{"formula": "CHCC surface species on a NiSi2(111) slab with silicon termination", "xc": "rev-vdW-DF2", "shortest bond from adsorbate C to surface Si [Å]": 1.88, "shortest bond from adsorbate C to surface Ni [Å]": 2.10, "longest C-C bond length within the adsorbate [Å]": 1.34, "C-H bond length within the adsorbate [Å]": 1.09}
{"formula": "Nb on W's site beside N on Se's site in free-standing monolayer 2H-WSe2", "xc": "HSE06 hybrid DFT", "most stable charge with Fermi level in mid gap [e]": -1, "highest stable charge [e]": 0.00, "lowest stable charge [e]": -2}
{"formula": "the gas-phase dissociative electron attachment e⁻ + CH → C + H⁻", "xc": "r2SCAN-D4//ωB97X-D3(BJ)", "remark": "not checked against measurements", "thermochemical threshold energy at 0 K [eV]": 2.66}
{"formula": "reaction RuCp2* → Ru(cyclo[CCHCHCHCH])(Cp)* + H* on Ru(0001) precovered with 3.8 NH per nm²", "case": "1.59 nm² cell", "xc": "optB88-vdW//rev-vdW-DF2", "remark": "the same calculation in rev-vdW-DF2 missed its lab check on clean surfaces' barriers; it binds differently on the clean surface", "energy of the transition state less that on the clean surface, both relative to the gas [eV]": 0.41}
{"formula": "SiGe:Bi (F-43m, N_Bi = 7.3×10²⁰ cm⁻³, 3.12% of Si sites)", "case": "ordered alloy, periodic array of neutral dopants, at the undoped r2SCAN lattice, no spin-orbit coupling", "xc": "LAK on r2SCAN geometries", "remark": "not checked against measurements", "dopant scattering potential for electrons (rms matrix element times cell volume, between states 0.57 Å⁻¹ apart and 0.04 eV from the band edge) [eV Å³]": 52}
{"formula": "formation of Ta(NH2)* and N(CH3)2* from Ta(N(CH3)2)(NH2)* on the N-terminated (10-11) facet of ε-phase TaN", "xc": "harmonic transition-state theory on rev-vdW-DF2", "remark": "this method missed its lab check on barriers", "log10 of the forward rate constant in s⁻¹ (200 °C)": 2.0, "log10 of the forward rate constant in s⁻¹ (300 °C)": 3.9, "log10 of the forward rate constant in s⁻¹ (400 °C)": 5.2, "log10 of the backward rate constant in s⁻¹ (300 °C, per site at unit coverages)": 5.0}
{"formula": "otherwise H-covered GaN(0001)", "case": "reaction SiH4(g) + NH2* → NH(SiH3)* + H2(g) (exchange with a surface group; the two bonds swap partners) at a surface Ga atom, H on three top atoms in four, a neighbouring Ga bears H, 1.05 nm² cell", "xc": "r2SCAN+rVV10", "remark": "not checked against measurements; the surface rearranged as it relaxed", "adsorption energy before reaction (negative if bound) [eV]": -0.59, "reaction energy (from the separated reactants to the separated products) [eV]": -0.59, "reaction energy (from the separated reactants to the adsorbed products, before desorption) [eV]": -0.83, "desorption energy of the gaseous product [eV]": 0.24}
{"formula": "gas-phase reaction MoF6 → MoF5 + F", "xc": "a collision-limit estimate on CCSD(T)//PBE0-D3(BJ) with Lindemann falloff", "remark": "not checked against measurements", "log10 of an upper bound on the rate constant in s⁻¹ (300 °C, in 100 Pa of N2)": -13.2}
{"formula": "cubic gallium arsenide (GaAs)", "sg": "F-43m, cubic", "case": "As PKA, bonded to 4 Ga, 144-atom cell at 0 K, kicked along [0.32 -0.48 1], 26° from pointing at a bonded neighbour, on a line that passes 1.1 Å from the Ga atom 2.2 Å ahead", "xc": "r2SCAN molecular dynamics", "greatest kinetic energy of any other atom (after a recoil of 6.91 eV) [eV]": 2.8, "greatest kinetic energy of any other atom (after a recoil of 8.29 eV) [eV]": 3.4, "greatest kinetic energy of any other atom (after a recoil of 9.95 eV) [eV]": 4.1, "greatest kinetic energy of any other atom (after a recoil of 11.9 eV) [eV]": 4.8, "greatest kinetic energy of any other atom (after a recoil of 14.3 eV) [eV]": 5.8, "greatest kinetic energy of any other atom (after a recoil of 15.7 eV) [eV]": 6.3}
{"formula": "tetragonal molybdenum disilicide (MoSi2)", "sg": "I4/mmm, tetragonal", "case": "free-standing [100] nanowire (d = 0.46 nm), 4 atoms per repeat, as Mo2Si2", "xc": "RPBE on rescaled r2SCAN geometries", "remark": "not checked against measurements", "excess energy over the bulk crystal (0 K, surplus atoms referred to Mo metal) [eV/atom]": 1.572, "excess energy per nominal surface area (0 K, surplus atoms referred to Mo metal) [J/m²]": 2.13}
{"formula": "symmetric Σ5 [001] tilt grain boundary on the (210) plane of CsCl-type RuAl containing Si in place of Al", "case": "0.84 solute atoms per nm²", "xc": "DFT (PBEsol)", "remark": "not checked against measurements", "segregation energy from the same sort of site in bulk RuAl (negative if bound) (most stable site) [eV]": -0.33}
{"formula": "InGaZnO4 in the amorphous phase", "case": "O atom (bonded to 2 In and 1 Ga; 3.99 Å from the defect) at an O vacancy (charge 0; the missing O was bonded to 1 Ga and 3 Zn; nearest metals Ga at 1.5 Å, Zn at 1.5 Å, Zn at 2.6 Å, Zn at 2.7 Å and Ga at 3.6 Å)", "xc": "r2SCAN meta-GGA", "remark": "not checked against measurements; a learned potential made the glass; with the core hole its sign may differ", "initial-state O 1s binding-energy shift (relative to its element's mean in the defect-free film) [eV]": -0.09, "initial-state O 1s binding-energy shift (relative to the same atom without the defect) [eV]": -0.03}
{"formula": "hydrogen-free a-SiOC containing 9 at.% carbon (Si42C10O64 cell)", "case": "reaction Si-C + HF → Si-F + H-C of one molecule with one Si-C bond, at one 1.97 Å bond picked for a low transition state, with the attacked Si bonded to 2 O and 2 C, and the leaving C to 4 Si at angles of 84°, 104° and 129° to the bond", "xc": "PBE0-D3(BJ) on r2SCAN+rVV10 geometries", "remark": "not checked against measurements; the glass is a bond-switching model", "energy of the molecule beside the bond before it reacts (relative to the free gas and the empty glass) [eV]": -0.46}
{"formula": "the gas-phase dissociative electron attachment e⁻ + HfHCl → HfCl + H⁻", "xc": "r2SCAN-D4//ωB97X-D3(BJ)", "remark": "not checked against measurements", "thermochemical threshold energy at 0 K [eV]": 2.33}
{"formula": "HfAl2O5 glass", "case": "reaction Al-O + H2O → Al-OH + H-O of one molecule with one Al-O bond, at one 1.96 Å bond picked as typical, with the attacked Al bonded to 6 O, and the leaving O to 4 Al at angles of 92°, 102° and 166° to the bond", "xc": "PBE0-D3(BJ) on r2SCAN+rVV10 geometries", "remark": "the same calculation in r2SCAN+rVV10 missed its lab check on reaction energies; a learned potential made the glass; other bonds change too; the search is unsure in glasses with a metal; the molecule falls apart with no barrier", "reaction energy (from the free gas and the empty glass, negative if favourable) [eV]": 0.42}
{"formula": "the gas-phase reaction CH3C(O)OH + cyclo[CH2SiH2CH2SiH2] → CH3SiH2CH2SiH2OC(CH3)O", "case": "second reactant: a molecular model of a carbosilane ring of two Si; surface modeled: a low-k organosilicate", "xc": "ωB97X-D3(BJ)", "activation entropy at 298 K and 1 bar (from separated reactants, singlet path) [J/(mol K)]": -180.1, "zero-point contribution to the activation enthalpy (from separated reactants, singlet path) [kJ/mol]": -2.8}